Sr2Cu4AuAs3 in P-4m2
functional: DFT-r2SCAN
optical absorption per unit volume of a small spherical particle in water between 400 and 700 nm: 18 μm²/μm³
optical absorption per unit volume of a small spherical particle in water between 700 and 1350 nm: 7.4 μm²/μm³